DFT results

MnGaGe (space group #129), (100)-plane biaxial strain: -2.4%
functional: MS-PBEl
density of states N(E) averaged over approximately E_F ± 0.2 eV: 0.427 states/eV per atom
spin polarization near the Fermi level: 32.30 %
largest local spin magnetic moment μ_spin: 2.369 Bohr magnetons
experimental value: unstrained MnGaGe (Cu2Sb type, P4/nmm): ordered moment = 1.66 μB (for Mn, M(I) site)

Al3BN2As2 (space group P3m1)
functional: PBEsol
density of states N(E) averaged over approximately E_F ± 0.2 eV: 0.155 states/eV per atom
isotropic shear modulus μ (Hill approximation): 60.27 GPa
Hill Young's modulus E_H: 155.1 GPa
elastic stiffness coefficient c11: 207.6 GPa
elastic stiffness coefficient c12: 59.85 GPa
elastic stiffness coefficient c13: 77.31 GPa

Ca3AuAl3Ge2 (space group #189)
functional: PBEsol
density of states N(E) averaged over approximately E_F ± 0.2 eV: 0.181 states/eV per atom
isotropic shear modulus μ (Hill approximation): 56.57 GPa
Hill Young's modulus E_H: 133.4 GPa
elastic stiffness coefficient c11: 131.0 GPa
elastic stiffness coefficient c12: 32.84 GPa
elastic stiffness coefficient c13: 36.85 GPa

SrCa2Tl2As4 (space group #12)
functional: TM
density of states N(E) averaged over approximately E_F ± 0.2 eV: 0.057 states/eV per atom

AuMgCu2 (space group P4/mmm), on the lattice of AuAgCu2
functional: LDA
remark: doubtful: it relaxed to a cell whose proportions differ from the given one's by over 8%
density of states N(E) averaged over approximately E_F ± 0.2 eV: 0.330 states/eV per atom
mean Fermi velocity ⟨v_F⟩: 9.037 10⁵ m/s

Ge5Si2C (space group #35), at 16 GPa
functional: AM05
density of states N(E) averaged over approximately E_F ± 0.2 eV: 0.055 states/eV per atom

RuPdP (space group #216)
functional: optB88-vdW
density of states N(E) averaged over approximately E_F ± 0.2 eV: 0.432 states/eV per atom
mean Fermi velocity ⟨v_F⟩: 6.632 10⁵ m/s

beta-WB (space group #63), +1.2% [010] uniaxial strain
functional: HISS
density of states N(E) averaged over approximately E_F ± 0.2 eV: 0.312 states/eV per atom
mean Fermi velocity ⟨v_F⟩: 8.025 10⁵ m/s
strain energy: 2.125 meV per atom
uniaxial stress (+ tensile, − compressive): 5.096 GPa

MnAg2AuS4 (space group #121), (001)-plane biaxial strain: -0.5%
functional: HSE06
density of states N(E) averaged over approximately E_F ± 0.2 eV: 0.340 states/eV per atom
spin polarization near the Fermi level: 77.45 %
largest local spin magnetic moment μ_spin: 3.848 Bohr magnetons

Hf2TiN2 (space group R3m)
functional: TPSS
density of states N(E) averaged over approximately E_F ± 0.2 eV: 0.707 states/eV per atom

LaCuAu2 (space group #139)
functional: r2SCAN
density of states N(E) averaged over approximately E_F ± 0.2 eV: 0.393 states/eV per atom
mean Fermi velocity ⟨v_F⟩: 6.798 10⁵ m/s

LaIrGe (space group #187)
functional: HISS+SOC
density of states N(E) averaged over approximately E_F ± 0.2 eV: 0.746 states/eV per atom
mean Fermi velocity ⟨v_F⟩: 3.794 10⁵ m/s

Nb2PtAl3 (space group #65), (001)-plane biaxial strain: +1%
functional: r2SCAN
density of states N(E) averaged over approximately E_F ± 0.2 eV: 0.372 states/eV per atom
strain energy: 2.478 meV per atom
⟨σ_∥⟩ (tension positive): 2.193 GPa

ScHfRhZn (space group #99)
functional: HSE06
remark: doubtful
density of states N(E) averaged over approximately E_F ± 0.2 eV: 0.598 states/eV per atom
mean Fermi velocity ⟨v_F⟩: 3.569 10⁵ m/s

K2HgF5 (space group #123)
functional: HSE06
density of states N(E) averaged over approximately E_F ± 0.2 eV: 0.447 states/eV per atom

YZr2Al (space group #123)
functional: HSE06
density of states N(E) averaged over approximately E_F ± 0.2 eV: 0.732 states/eV per atom
isotropic shear modulus μ (Hill approximation): 46.36 GPa
Hill Young's modulus E_H: 116.5 GPa
elastic stiffness coefficient c11: 132.6 GPa
elastic stiffness coefficient c12: 67.71 GPa
elastic stiffness coefficient c13: 51.40 GPa